Computed values

Na₂Li₂B₂O₅ (Cmcm)
functional: r²SCAN
me*: 0.57 m0